{"compound": "Ni at the (20-21)[1-210] symmetric tilt boundary in hexagonal close-packed Ru", "system": "1.39 solutes per nm² of boundary", "method": "GGA-PBEsol", "remark": "the same calculation in r2SCAN missed its lab check", "most negative segregation energy among the sites, from the most stable site in bulk Ru (negative = attractive) [eV]": -0.43}
{"compound": "B diffusion along the coincidence interface of Ru(0001) with Ta-terminated WC-type TaN(0001)", "system": "16:13 supercell match, relative rotation 13.9°, with the strain (2.2% and 2.2%) applied to TaN", "method": "RPBE", "remark": "the same calculation in r2SCAN missed its lab check; an idealized interface", "segregation energy from the Ru lattice interior, most stable bulk site as reference (negative = stable segregation) [eV]": -1.59}